DFT results

Q: What does rev-vdW-DF2 give for the reaction SiHBr3* → SiHBr2* + Br* on Mo/Si-terminated tetragonal MoSi2(110) (remark: it probably has a faster way to split; the saddle is mainly another motion than the bond's breaking; further bonds break past the saddle)?
A: The Si-Br separation at the saddle point for the dissociating bond is 2.56 Å, the imaginary frequency of the transition state (magnitude, rigid slab) is 111 1/cm, the net charge on the adsorbate at the saddle point (Bader partitioning) is -0.91 e and the ΔZPE‡ (forward) is -0.03 eV.